Ca7Cu16MnS16 (P-3m1), element: Mn / r2SCAN, harmonic / 1D u$_{rms}$(Mn) at 298 K (r2SCAN): 0.151 angstrom